At the GW (G0W0@r²SCAN) level, Ba2CdH6 (space group Fm-3m) shows a calculated band gap of 3.14 eV.